With optB88-vdW//rev-vdW-DF2, we obtain for H loss from CH2NH* to give CHNH* and H* on the Si-terminated (10-11) facet of hexagonal-phase MoSi2 (remark: the same calculation in rev-vdW-DF2 missed its lab check) an energy barrier for the surface reaction from the adsorbed initial state of 1.08 eV and an ETS − E(gas-phase reactant) of -1.02 eV.